Computed values

With TASK, we obtain for defect complex of Sn_In and H near the interface of amorphous HfO2 on amorphous In2O3 (0.3 angstroms inside the In2O3 (amorphous) from interface 1) (remark: one site in one model; shallow levels aren't counted; its depth differs with its charge) a charge state stable throughout the band gap of amorphous In2O3 of 2 e.
With ωB97M-V/SMD//B3LYP-D4 with no outer waters, we obtain for [Sn(C3H2O4)(OH)4]²⁻ in aqueous solution (octahedral, singlet, ligand bound by 2 carboxyl O; ligand, in any protonation state: malonate) a smallest Sn–O_carboxyl WBI of 0.36, a highest Sn–O(carboxyl) Wiberg bond order of 0.37, a minimum Sn–OH Wiberg bond order of 0.54 and a largest Sn–hydroxide Wiberg bond order of 0.55.
Calculations on H at an interstitial site in amorphous In-Ga-Zn oxide (In:Ga:Zn = 1:2:1 at. ratio) (mean over O[2In+1Ga] environments) with DFT (r2SCAN) (remark: a learned potential made the glass; not checked against measurements) yield an energy relative to the mean O site, charge state +1 of -0.08 eV.
Calculations on the SiHI2 + Cl⁺ + 2e⁻ channel in the electron ionization of gas-phase SiHClI2 with B2GP-PLYP-D3(BJ)//ωB97X-D3(BJ) (remark: not checked against measurements) yield a thermochemical reaction threshold ΔE(0 K) of 17.27 eV.